First-principles data

crystal, space group, case, functional, remark, result
bulk diffusion of Pd in Cu, -, -, DFT (PBEsol), the same calculation in r2SCAN missed its lab check, "Qd, including any defect formation 2.20 eV"
a-In–Ga–Zn–O with cation ratio In:Ga:Zn = 4:1:1, -, "In atom (neighbours O at 2.04, 2.09, 2.11, 2.21 and 2.38 Å; nearest metal Zn at 3.13 Å; 2.57 Å from the defect) at interstitial H (charge +1; as a hydroxyl; nearest metals In at 2.6 Å, In at 2.7 Å, In at 2.7 Å, In at 3.0 Å and In at 3.1 Å)", r2SCAN meta-GGA, "not checked against measurements; a learned potential made the glass; without the cell's charged background, about 0.2 eV higher per unit of positive charge; with the core hole its sign may differ", "In 1s binding energy shift in the initial-state approximation, relative to the In mean in the pristine film 0.35 eV; In 1s binding energy shift without final-state effects, relative to the same atom in the absence of the defect 0.56 eV"
a-In–Ga–Zn–O with cation ratio In:Ga:Zn = 2:1:1, -, "O atom (bonded to 3 In and 1 Ga; 2.61 Å from the defect) at an O vacancy holding one H (charge -1; as H on metal; the missing O was bonded to 3 In and 1 Zn; nearest metals In at 1.8 Å, In at 2.1 Å, Zn at 2.2 Å, In at 2.3 Å and Ga at 3.2 Å)", r2SCAN meta-GGA, "not checked against measurements; a learned potential made the glass; it may ionize in a larger cell; metals trap two of the electrons, and in HSE06 such forms are almost never as stable as charge +1; without the cell's charged background, about 0.2 eV higher per unit of positive charge; with the core hole its sign may differ", "O 1s binding energy shift in the initial-state approximation, relative to the O mean in the pristine film -0.17 eV; O 1s binding energy shift without final-state effects, relative to the same atom in the absence of the defect -0.07 eV"
GaP, -, "S_P-S_P complex, charge +1, spin 1/2, about C2v symmetry, nucleus: P with 4 Ga at 2.35 to 2.36 Å, 9.7 Å from the atom with the most spin, mean of 4 alike", HSE06 hybrid DFT, this charge is never the stable one, integrated spin magnetization in the atom's Voronoi volume 0.001 electrons
reaction CH3OH* → CH3O* + H* on Ru(10-15) precovered with 2.2 TMM per nm², -, "1.35 nm² cell, tmm: trimethylenemethane", optB88-vdW//rev-vdW-DF2, "the same calculation in rev-vdW-DF2 missed its lab check on clean surfaces' barriers; the layer has a lower arrangement that the search missed; counts from the reactant's rearranged layer; the top may be too high, as its layer is in a higher form than the reactant's; the search may have missed a lower arrangement of the layer; any barrier to entering the layer is left out", transition-state energy relative to the gas-phase reactant -0.38 eV
amorphous In-Ga-Zn oxide (In:Ga:Zn = 2:1:2), -, "In atom (bonded to 6 O at 2.06 to 2.27 Å), defect-free, quenched sample 5", r²SCAN with semicore states, "such values missed their lab check, which had only other elements; a learned potential made the glass", ¹¹⁵In nuclear quadrupole coupling constant (C_Q) 216 MHz
reaction of W(OH)3Br2 with H2O to form W(OH)4Br and HBr in the gas phase, -, -, PBE0-D3(BJ)//ωB97X-D3(BJ), the same calculation in ωB97M-V missed its lab check on transition metals' reaction enthalpies; strong spin-orbit coupling is left out, ΔH of reaction at 298 K 19.7 kJ mol⁻¹
Mg impurity in the coherent twin boundary (Σ3 [1-10](111) symmetric tilt) of FCC Ir, -, "substitutional at Ir site, 5.21 solute atoms/nm²", PBEsol + Landauer transport, the same calculation in r2SCAN missed its lab check on pure metals' clean boundaries; may not be converged, solute-induced increase in specific grain boundary resistance 0.577 fΩ m²; area-normalized resistance 0.673 fΩ m²; average reflection probability R 56.3 %; Landauer conductance per unit area 0.8373 ×10¹⁵ S/m²
α-cristobalite SiO2(101) with 4.9 single silanols per nm², -, "reaction O-Co(C5H5)* + H2 → O-CoH* + CpH (co-reactant's ligand exchange; following O-H* + CoCp2 → O-Co(C5H5)* + CpH; the grafted Co is bonded to one O and one OH of the surface), 1.63 nm² cell", transition-state theory on r²SCAN+rVV10, this method missed its lab check on barriers; a spin crossing wasn't calculated; its electronic state is in doubt; the products lie above the transition state; the reference surface isn't in its lowest form, log10 of the rate in s⁻¹ per unoccupied site for gas-phase reactant at 1 Torr crossing the barrier at 100 °C -1.8; log10 of the rate in s⁻¹ per unoccupied site for gas-phase reactant at 1 Torr crossing the barrier at 200 °C -0.7; log10 of the rate in s⁻¹ per unoccupied site for gas-phase reactant at 1 Torr crossing the barrier at 300 °C 0.0; log10 of the rate in s⁻¹ per unoccupied site for gas-phase reactant at 1 Torr crossing the barrier at 400 °C 0.5
MoN, Pnma, "F migration by the interstitial mechanism, in the fastest direction, along [010]", r²SCAN+rVV10 + harmonic transition-state theory on rescaled r²SCAN geometries and vibrations, "not checked against measurements; the small cell strains the saddle, raising its energy; most of the impurity would be trapped at vacancies, so a measured diffusivity would be lower", log10 of the diffusion coefficient in m²/s at 100 °C -28.7; log10 of the diffusion coefficient in m²/s at 400 °C -18.9; log10 of the diffusion coefficient in m²/s at 800 °C -14.3; activation energy for diffusion from the Arrhenius slope at 400 °C 1.63 eV; log10 of the diffusion pre-exponential factor D0 (m²/s) at 400 °C -6.7
SiO2/Si0.75Ge0.25(110) strained to Si, -, "O atom (bonded to 2 Si at 1.61 to 1.65 Å with an angle of 138°; 3.3 Å from the defect's centre; 0.4 Å into the amorphous SiO2 from the interface) at a Si dangling bond (backed by three Si, a centre of the Pb family) (charge 0; spin moment 1 μB; 1.0 Å into the Si0.75Ge0.25 from the interface) in a stack", PBEsol ΔSCF on HSE06 geometries, atoms' shifts narrowly missed their lab check; one small model of the interface; the mean of any spin-split line, ΔEB(O 1s) relative to the same atom in the defect-free system -0.03 eV
reaction of SiH2I2 with CH3CH2OH to form SiH2IOCH2CH3 and HI in the gas phase, -, -, ωB97X-D3(BJ), -, "reaction entropy ΔSr (298 K, 1 bar) -12.6 J/(mol K); ΔZPE of reaction -10.7 kJ mol⁻¹"
(V_O + H) near the interface of amorphous Al2O3 with overlying orthorhombic Hf0.5Zr0.5O2(100), -, 0.0 Å into the a-Al2O3 from interface 1, HSE06 hybrid DFT, one site in one model; a lower structure may be missing; the passivant doesn't stay bonded at the defect; its depth differs with its charge; not checked against measurements, binding energy (positive if bound) relative to interstitial H 6.5 Å into the orthorhombic Hf0.5Zr0.5O2 (Fermi level at the VBM of orthorhombic Hf0.5Zr0.5O2) 0.77 eV
an O vacancy in amorphous In-Zn oxide (In:Zn = 2:1), -, mean over sites, DD-PBE0 + transition-state theory with r²SCAN prefactors, a learned potential made the glass; not checked against measurements, "log10 k_hop(100 °C) in s⁻¹, minimum-Em vacancy jump, vacancy charge +2 4.0; log10 k_hop(250 °C) in s⁻¹, minimum-Em vacancy jump, vacancy charge +2 6.6"
cubic zinc-blende AlN with 25% of the cations substituted by Be and 25% by Sn, -, "unstressed, disorder represented by a single Al24Be12Sn12N48 quasirandom cell", r²SCAN+rVV10, not checked against measurements, energy referenced to the wurtzite polymorph 28.9 meV per formula unit
parallel bilayer of CdI2-type PbBr2 in AbC BcA stacking, -, "anion positions in capital letters, lowest atomic plane first", optB86b-vdW, not checked against measurements; sensitive to the choice of valence shells, ΔE relative to AbC AbC stacking 1.53 meV per unit cell; interlayer spacing d (between the facing atomic planes) 2.983 angstrom